Calculated properties

crystal, symmetry, case, functional, remark, result
Sc8Si5C, "I-4, tetragonal", -, PBEsol, -, lowest optical phonon at the zone centre (negative if imaginary) 73.44 cm⁻¹
Al2AsSb, R3m, -1% uniaxial strain along [11-20], PBEsol, -, lowest optical phonon at the zone centre (negative if imaginary) 55.20 cm⁻¹; mean lattice thermal conductivity at 300 K 32.49 W/(m K); lattice thermal conductivity across the c axis at 300 K 35.00 W/(m K); lattice thermal conductivity along the c axis at 300 K 27.47 W/(m K); mean lattice thermal conductivity at 300 K with a single isotope of each element 32.97 W/(m K)
LaZn2GaAl, "Imm2, orthorhombic", -, PET-OMat-S (machine-learned potential), -, lowest optical phonon at the zone centre (negative if imaginary) 73.71 cm⁻¹
W5Al, "P4/mmm, tetragonal", at the lattice parameters of Cr5Al, r2SCAN, -, lowest optical phonon at the zone centre (negative if imaginary) 89.50 cm⁻¹
Pb2CdSnSe4, "R3m, rhombohedral", -, r2SCAN, -, lowest optical phonon at the zone centre (negative if imaginary) 34.75 cm⁻¹
GeSc2Te4, R-3m, +1.5% biaxial strain in the (0001) plane, r2SCAN+rVV10, -, lowest optical phonon at the zone centre (negative if imaginary) 43.48 cm⁻¹
LaOH, R-3m, -, PBEsol, -, lowest optical phonon at the zone centre (negative if imaginary) 98.68 cm⁻¹; mean electronic relative permittivity 4.853; long-wavelength refractive index (mean over directions) 2.203; birefringence (extraordinary less ordinary index) -0.028
ordered W1.5Mo1.5Al, "P-4m2, tetragonal", -, HSE06, -, lowest optical phonon at the zone centre (negative if imaginary) 91.05 cm⁻¹
MgMnNi4Au2N2, I4/mmm, -3% biaxial strain in the (100) plane, MACE-MPA-0 (machine-learned potential), not the ground state, lowest optical phonon at the zone centre (negative if imaginary) 56.41 cm⁻¹
Nb3B4, "Immm, orthorhombic", ε_biax = -2.4% in the (100) plane, PBEsol, -, lowest optical phonon at the zone centre (negative if imaginary) 202.6 cm⁻¹
RhAgCu2, "Fm-3m, cubic", -, PET-MAD-S 1.6 (machine-learned potential), -, lowest optical phonon at the zone centre (negative if imaginary) 156.8 cm⁻¹
BaAu2P4, I4/mmm, -, PBEsol, -, lowest optical phonon at the zone centre (negative if imaginary) 12.18 cm⁻¹; resistivity from phonons at 300 K (in the basal plane) 268.0 μΩ cm; resistivity from phonons at 300 K (along c) 110.1 μΩ cm; electron-phonon coupling constant λ 1.418; electrons' mean free path at 300 K 2.487 nm
Cd4HgZnTe6, P3m1, -, SevenNet-l3i5 (machine-learned potential), -, lowest optical phonon at the zone centre (negative if imaginary) 17.10 cm⁻¹
Sr3Bi2Se4Te2, "R-3m, rhombohedral", -, HSE06+D3(BJ), -, lowest optical phonon at the zone centre (negative if imaginary) 26.35 cm⁻¹
double perovskite Ba2InSbO6, -, -, r2SCAN, -, lowest optical phonon at the zone centre (negative if imaginary) 59.56 cm⁻¹
C4O6, "P21/c, monoclinic", under an applied pressure of 4 GPa, rVV10, -, lowest optical phonon at the zone centre (negative if imaginary) -107.3 cm⁻¹
ZnSb2Se, R3m, on the lattice of ZnSb2Te, rVV10, -, lowest optical phonon at the zone centre (negative if imaginary) 30.74 cm⁻¹
NbP2, "C2/m, monoclinic", +1.2% uniaxial deformation along [010], PBEsol, -, lowest optical phonon at the zone centre (negative if imaginary) 163.6 cm⁻¹
Ga4PAs2Sb, "P-42m, tetragonal", -, PET-OMAD-S (machine-learned potential), -, lowest optical phonon at the zone centre (negative if imaginary) 69.27 cm⁻¹; mean lattice thermal conductivity at 300 K 21.55 W/(m K); lattice thermal conductivity across the c axis at 300 K 20.94 W/(m K); lattice thermal conductivity along the c axis at 300 K 22.79 W/(m K); mean lattice thermal conductivity at 300 K with a single isotope of each element 21.91 W/(m K)
Ag2AsS3, "Imm2, orthorhombic", "-4.5% equibiaxial strain in (100), other strain components zero", PET-OMat-S (machine-learned potential), -, lowest optical phonon at the zone centre (negative if imaginary) 41.02 cm⁻¹
BiGeTe2, "R-3m, rhombohedral", -, r2SCAN, -, lowest optical phonon at the zone centre (negative if imaginary) 33.38 cm⁻¹
FePtNi10, C2/m, "-2.4% uniaxial strain along [010], other dimensions held", PBEsol, -, lowest optical phonon at the zone centre (negative if imaginary) 113.0 cm⁻¹
TiSi3C4, "P-4m2, tetragonal", under an applied pressure of 8 GPa, r2SCAN, -, lowest optical phonon at the zone centre (negative if imaginary) 184.0 cm⁻¹; mean lattice thermal conductivity at 300 K 143.1 W/(m K); lattice thermal conductivity across the c axis at 300 K 181.7 W/(m K); lattice thermal conductivity along the c axis at 300 K 65.95 W/(m K); mean lattice thermal conductivity at 300 K with a single isotope of each element 162.7 W/(m K)
NbV2Si6, C222, -, r2SCAN, -, lowest optical phonon at the zone centre (negative if imaginary) 154.6 cm⁻¹
SrLaAu2P2, P-3m1, -3.6% uniaxial strain along [11-20], WC, -, lowest optical phonon at the zone centre (negative if imaginary) 62.80 cm⁻¹
Sr2Ca2Bi2S, I4/mmm, -3% uniaxial strain along [001], r2SCAN, -, lowest optical phonon at the zone centre (negative if imaginary) 42.64 cm⁻¹
Zn2HgPI3, "Pm, monoclinic", -, r2SCAN, -, lowest optical phonon at the zone centre (negative if imaginary) 27.04 cm⁻¹
SnGe5Se5Te, "P3m1, trigonal", under an applied pressure of 0.5 GPa, PET-OMAD-S (machine-learned potential), -, lowest optical phonon at the zone centre (negative if imaginary) 34.56 cm⁻¹
Zn2CoSn, P63/mmc, -, PBEsol, -, lowest optical phonon at the zone centre (negative if imaginary) 66.05 cm⁻¹
MnPtO3, R-3, -, PBEsol, -, lowest optical phonon at the zone centre (negative if imaginary) 130.4 cm⁻¹
Y2ZnGeO6, "R3, rhombohedral", -, HSE06, -, lowest optical phonon at the zone centre (negative if imaginary) 149.7 cm⁻¹
Mo3AlGa2Sb3, "Fmm2, orthorhombic", ε_biax = -2.4% in the (100) plane, PET-OMAD-S (machine-learned potential), -, lowest optical phonon at the zone centre (negative if imaginary) 104.7 cm⁻¹